Calculated properties

- N at the Σ3 (111)[1-10] symmetric tilt grain boundary (coherent twin) in fcc Cu, interstitial, 6.02 solute atoms per nm²: r²SCAN nearest-neighbour N–Cu spacing (minimum) 1.93 Å, QTAIM (Bader) atomic charge of the N solute -1.26 e, normal expansion relative to the clean grain boundary 0.41 Å